* substrate-free Hf0.5Zr0.5O2 film 5 cation layers thick, cut parallel to the (-111) plane of the monoclinic P21/c crystal, ordering: alternating Hf/Zr planes, surface substitution: O → NH, 4 per face per cell, cell area: 44 Å²: r²SCAN on r²SCAN+rVV10 geometries (remark: not checked against measurements; sensitive to the arrangement of H) size of the vacuum-level shift from one face to the other 0.02 eV
* antipolar Pbca HfO2 (201) slab in vacuum (8 cation layers), hkl in the 10.0 × 5.2 × 5.0 Å cell setting, 6 H2O/74 Å² adsorbed on each face: PBEsol on r²SCAN+rVV10 geometries (remark: not checked against measurements; some molecules are loosely bound and turn easily; sensitive to the arrangement of H) size of the vacuum-level shift from one face to the other 0.00 eV